According to DFT (r2SCAN), Ni migration by the vacancy mechanism in Hf in P63/mmc (on Hf's site, paired with a vacancy of Hf) has a magnetic moment of Ni in the lowest-energy state of 0 Bohr magnetons, a ΔV_rel (ground state) of -17.2 Å³ and a closest Ni-Hf contact in the lowest-energy structure of 2.60 Å.

According to DFT (r2SCAN), diffusion of interstitial Ni in AlTa₂C in P6₃/mmc, no. 194 has a m_Ni at the TS of 0 Bohr magnetons, a defect relaxation volume in the saddle-point configuration of 8.6 Å³, a shortest Ni–Al separation in the transition-state geometry of 2.19 Å and a shortest Ni–Ta separation in the transition-state geometry of 2.48 Å.